Calculated properties

Crystal & Space group & Case & Functional & Remark & Result \\
\hline
Zr$_{4}$TiC$_{4}$ & No. 87 & - & r2SCAN & - & volume 14.0 A^3/atom \\
SrSb$_{4}$O$_{6}$Br$_{2}$ & No. 139 & (001) biaxial strain, ε = +0.75% & HSE06+D3 & - & strain perpendicular to the (001) plane -1.222 % \\
ordered Ag$_{2}$FeSnSe$_{3.5}$S$_{0.5}$ & No. 6 & external pressure of 4 GPa & PBEsol+SOC & - & magnetic moment per atom 0.00 Bohr magnetons per atom \\
BaAl2Hf2O8 & P-3 & - & r2SCAN & - & D$_{calc}$ 4.928 g/cm3; nearest-neighbor distance averaged over all atoms 1.852 Å; unit cell dimension a 5.671 Å; cell length c 8.182 Å; average Hf-site bond length (4 nearest neighbors) 1.943 Å \\
ordered Ta$_{0.5}$Nb$_{0.5}$C & No. 164 & - & PBEsol & - & E$_{f}$ -0.44 eV atom⁻¹ \\
Mn2FeAl5 & Amm2 & - & SevenNet-l3i5 (machine-learned potential) & - & volume 13.5 A^3/atom \\
Cs$_{2}$Li$_{4}$UO$_{6}$ & No. 164 & - & PBEsol & doubtful & conduction-band effective mass 8.61 m_e \\
LiO$_{8}$ & No. 8 & - & PBEsol & - & calculated electronic band gap 0.00 eV \\